DFT results

compound  space group  system  method  heat capacity weighted anharmonic linewidth percent of frequency
Zn(OH)F  Pnma  at T = 300 K  DFT (r2SCAN)  4.2